First-principles data

the reaction CH3OH* → CH3* + OH* on Mo(321) precovered with 6.3 Br per nm², 1.11 nm² cell / rev-vdW-DF2 (remark: a structure isn't fully relaxed; the layer rearranges into a higher form than its reference, and a lower one may exist; a lower path, on which other bonds change too, may exist) / d_TS(C-O), breaking bond 2.37 angstrom / magnitude of the imaginary vibrational wavenumber at the saddle point, slab kept rigid 139 cm⁻¹ / total net Bader charge of the adsorbed species in the TS geometry -0.50 e / zero-point energy correction to the forward activation energy -0.18 eV